DFT results

When gaseous SiBr4⁻ (doublet, anion of: silicon tetrabromide) is calculated with ωB97X-D3(BJ), the shortest Si-Br distance (center to ligand) is 2.274 Å, the longest Si-Br distance (center to ligand) is 2.427 Å, the smallest Br-Si-Br angle is 99 degrees and the largest Br-Si-Br angle is 152 degrees.